We ran DFT-r2SCAN on Mg3N2 [Ia-3] and found that its band edge's slope at 300 K (valence edge at a fixed lattice) is 0.20 meV/K, its band edge's zero point shift (valence edge at a fixed lattice) is 194 meV and its band edge's shift at 300 K (valence edge at a fixed lattice) is 223 meV. We ran DFT-r2SCAN on rock salt SrO [Fm-3m] and found that its band edge's slope at 300 K (valence edge at a fixed lattice) is 0.33 meV/K, its band edge's zero point shift (valence edge at a fixed lattice) is 230 meV and its band edge's shift at 300 K (valence edge at a fixed lattice) is 277 meV. We ran DFT-r2SCAN on Sr3SiO [Pnma] and found that its band edge's slope at 300 K (valence edge at a fixed lattice) is -0.05 meV/K, its band edge's zero point shift (valence edge at a fixed lattice) is 17 meV and its band edge's shift at 300 K (valence edge at a fixed lattice) is 0.00 meV. When chalcopyrite ZnSnP2 [I-42d] is calculated with DFT-r2SCAN, the band edge's slope at 300 K (conduction edge at a fixed lattice) is -0.19 meV/K, the band edge's zero point shift (conduction edge at a fixed lattice) is -29 meV and the band edge's shift at 300 K (conduction edge at a fixed lattice) is -70 meV. We ran DFT-r2SCAN on alpha-BeO and found that its band edge's slope at 300 K (conduction edge at a fixed lattice) is -0.25 meV/K, its band edge's zero point shift (conduction edge at a fixed lattice) is -365 meV and its band edge's shift at 300 K (conduction edge at a fixed lattice) is -396 meV. When 1T-HfS2 [P-3m1] is calculated with DFT-r2SCAN, the band edge's slope at 300 K (conduction edge at a fixed lattice) is -0.12 meV/K, the band edge's zero point shift (conduction edge at a fixed lattice) is -51 meV and the band edge's shift at 300 K (conduction edge at a fixed lattice) is -67 meV. When Pb7SnTe8 [Fm-3m] is calculated with DFT-r2SCAN, the band edge's slope at 300 K (conduction edge at a fixed lattice) is -0.06 meV/K, the band edge's zero point shift (conduction edge at a fixed lattice) is -14 meV and the band edge's shift at 300 K (conduction edge at a fixed lattice) is -29 meV. We ran DFT-r2SCAN on 6H-ZnS and found that its band edge's slope at 300 K (valence edge at a fixed lattice) is 0.16 meV/K, its band edge's zero point shift (valence edge at a fixed lattice) is 53 meV and its band edge's shift at 300 K (valence edge at a fixed lattice) is 86 meV. When ordered Mg0.75Hg0.25S [Pmn21] is calculated with DFT-r2SCAN, the band edge's slope at 300 K (conduction edge at a fixed lattice) is -0.33 meV/K, the band edge's zero point shift (conduction edge at a fixed lattice) is -73 meV and the band edge's shift at 300 K (conduction edge at a fixed lattice) is -140 meV. When AgCuCdSiSe4 [I-4] is calculated with DFT-r2SCAN, the band edge's slope at 300 K (valence edge at a fixed lattice) is 0.02 meV/K, the band edge's zero point shift (valence edge at a fixed lattice) is 21 meV and the band edge's shift at 300 K (valence edge at a fixed lattice) is 20 meV. When BaP4Te2 [Pnma] is calculated with DFT-r2SCAN, the band edge's slope at 300 K (conduction edge at a fixed lattice) is -0.30 meV/K, the band edge's zero point shift (conduction edge at a fixed lattice) is -50 meV and the band edge's shift at 300 K (conduction edge at a fixed lattice) is -115 meV. When SrZn2O3 [Immm] is calculated with DFT-r2SCAN, the band edge's slope at 300 K (valence edge at a fixed lattice) is 0.19 meV/K, the band edge's zero point shift (valence edge at a fixed lattice) is 203 meV and the band edge's shift at 300 K (valence edge at a fixed lattice) is 226 meV. When PtIn6Ga2O8 [Fm-3m] is calculated with DFT-r2SCAN, the band edge's slope at 300 K (conduction edge at a fixed lattice) is -0.09 meV/K, the band edge's zero point shift (conduction edge at a fixed lattice) is -57 meV and the band edge's shift at 300 K (conduction edge at a fixed lattice) is -70 meV. We ran DFT-r2SCAN on In4AsP3 [Amm2] and found that its band edge's slope at 300 K (valence edge at a fixed lattice) is 0.13 meV/K, its band edge's zero point shift (valence edge at a fixed lattice) is 22 meV and its band edge's shift at 300 K (valence edge at a fixed lattice) is 51 meV. We ran DFT-r2SCAN on sphalerite-type CdSe and found that its band edge's slope at 300 K (conduction edge at a fixed lattice) is -0.13 meV/K, its band edge's zero point shift (conduction edge at a fixed lattice) is -18 meV and its band edge's shift at 300 K (conduction edge at a fixed lattice) is -51 meV. When IrSiS [P21/c] is calculated with DFT-r2SCAN, the band edge's slope at 300 K (conduction edge at a fixed lattice) is -0.26 meV/K, the band edge's zero point shift (conduction edge at a fixed lattice) is -52 meV and the band edge's shift at 300 K (conduction edge at a fixed lattice) is -101 meV.